ωB97X-D3(BJ) predicts that an intermediate of the gas-phase protolysis IrCl3 + N2H4 → Ir(NH2NH)Cl2 + HCl (triplet, whose only reacting bonds are the old H-N and the new Ir-N) has a Ir-Cl distance (bond that the reaction breaks) of 3.97 Å, a Ir-Cl Mayer bond order (bond that the reaction breaks) of 0.05, a H-N distance (bond that the reaction breaks) of 1.08 Å, a H-N Mayer bond order (bond that the reaction breaks) of 0.77, a Ir-N distance (bond that the reaction forms) of 2.04 Å and a Ir-N Mayer bond order (bond that the reaction forms) of 1.24.